Computed values

formula; case; theory; remark; theoretical minimum filled-to-empty band gap E_gap of the doped material across the Brillouin-zone sampling points [eV]
2H-WS2 (P63/mmc) substitutionally doped with fluorine to 7.7×10²⁰ cm⁻³ (2.08% of the sulfur sites); layered bulk, q = 0 dopants in a periodic supercell, cell fixed at the host r2SCAN+rVV10 lattice, dopant site m, spin-orbit coupling not included; TASK on r2SCAN+rVV10 geometries; "not checked against measurements; another form is close in energy, and other methods may prefer it; other states lie between the host-like edges"; 0.894
2H-WSe2 (P63/mmc) substitutionally doped with rhenium to 3.2×10²⁰ cm⁻³ (2% of the tungsten sites); 3D bulk layered phase, charge-neutral ordered dopants, undoped r2SCAN+rVV10 cell, mm2 dopant site, no spin-orbit; TASK on r2SCAN+rVV10 geometries; "not checked against measurements; another form is close in energy, and other methods may prefer it; other states lie between the host-like edges"; 0.411